Task: estimate the r²SCAN+rVV10 result for a neutral Bi atom on Si's site in biaxially strained H-covered Si(001)-(2×1), ε = +1.5% (surface supercell of 2.44 nm²) (remark: this method missed its lab check).
Answer: sixth-layer segregation energy, referenced to the ninth layer, negative if favourable -0.01 eV and ΔE_seg(9→1), site H lost to the gas phase as ½ H2, negative = favourable -1.60 eV

Q: What does RPBE//r²SCAN+rVV10 give for a neutral As atom on Si's site in clean Si(001)-2×1, strained by −1.5% in its plane (2.29 nm² cell) (remark: r2SCAN+rVV10 missed its lab check; a carrier lies partly on the slab's underside; may include the trapping of the dopant's carrier)?
A: The segregation energy, ninth to sixth atomic layer, negative values favorable is -0.1 eV.